Simulation summary

Calculations on the W solute atom at the (100) surface of Cu (space group Fm-3m, no. 225) (stepped (9 -1 1) surface without reconstruction, 11.4 Å terraces, steps parallel to [011], one first-layer Cu at the terrace center replaced by W for every 7.6 Å of step) with GGA-PBEsol (remark: converged only to about 0.04 eV) yield a work-function shift Δφ with respect to the clean surface of 0.09 eV.
With GGA-PBEsol, we obtain for the Au solute atom at the (111) surface of Ni (space group Fm-3m, no. 225) (top-layer Au_Ni substitution at the foot of the A step, unreconstructed (557) vicinal with 12.0 Å wide terraces, 1 Au per 7.3 Å of step) (remark: converged only to about 0.04 eV) a work-function shift Δφ with respect to the clean surface of 0.02 eV.
With GGA-PBEsol, we obtain for adsorbed atomic Cl on the (0001) surface of Ru (space group P63/mmc) (unreconstructed, with the A step (close-packed, with a square microfacet), on the vicinal (01-19) surface with terraces 10.5 Å wide on average, between A and B steps in turn, one Cl per 8.1 Å of step, with Cl at the step, bonded to 2 Ru of the step's edge) (remark: converged only to about 0.04 eV) a work-function shift Δφ with respect to the clean surface of 0.09 eV.
Calculations on the solute In on the (110) surface of Mo (space group Im-3m) (unreconstructed, with the step along [1-11], on the vicinal (5 4 -1) surface with terraces 11.5 Å wide, one In per 8.1 Å of step, with In as an adatom on the terrace) with GGA-PBEsol (remark: converged only to about 0.04 eV) yield a work-function shift Δφ with respect to the clean surface of -0.17 eV.